With transition-state theory on optB88-vdW//r2SCAN+rVV10, we obtain for the reaction O-H* + Hf(MeCp)2Me(OMe) → O-Hf(MeCp)2(OMe)* + CH4 (Hf(MeCp)2Me(OMe) = methoxo(methyl)bis(methylcyclopentadienyl)hafnium) on a-Al2O3 with an OH site density of 7.2 sites/nm² (2.22 nm² cell, gas at 10 Pa) (remark: not checked against measurements; one patch of a glass that a learned potential made; the slab has a lower form) an Arrhenius activation energy for desorption of the gaseous product at 250 °C of 0.23 eV and a log10 of the desorption rate constant of the gaseous product in s⁻¹ at 250 °C of 11.4.